Calculations on MoPt2Ni [P4/mmm] with DFT (PBEsol) (remark: doubtful: differences from other cells or methods may come from unequal k-meshes, smearings or other settings) yield a lowest optical phonon frequency at Γ (imaginary shown as negative) of 96.52 cm^-1.